## clean W(110) vs. methylated amorphous SiO₂ as a proxy for SiOCH, with Si-CH₃ and OH densities of 2.8 and 1.4 nm⁻², initial uptake of bis(ethylcyclopentadienyl)ruthenium after the inhibitor bis(dimethylamino)dimethylsilane (100 Pa; a layer with a one-molecule gap in each cell wherever it stays, which leaves SiOCH with none), at 10 Pa precursor
transition-state theory on r2SCAN+rVV10 (no better than guessing on published processes) results
remark: this method missed its lab check on sticking probabilities; first steps on ideal surfaces, not a film's selectivity; one patch of a glass that a learned potential made; the limits are for a further step that takes 1 s or no time; the slab may have a lower form; this approach missed its lab check on selectivity; uptake on SiOCH may be too high; uptake on W(110) may be too high
lower limit of log10 of the uptake rate on W(110) over that on SiOCH (150 °C): 18.8
upper limit of log10 of the uptake rate on W(110) over that on SiOCH (150 °C): 22.8